With rVV10, we obtain for 1T-TaS2 (+1.2% strain applied along the [11-20] axis) a lowest Γ-point phonon frequency excluding acoustic modes (imaginary reported as negative) of 201.3 cm^-1. Calculations on rhombohedral Y2Rh (space group R-3m) (at the lattice parameters of La2Rh) with r2SCAN (remark: doubtful: it relaxed to a cell whose proportions differ from the given one's by over 8%; without LO-TO splitting) yield a top zone-centre optical mode of 150 cm^-1.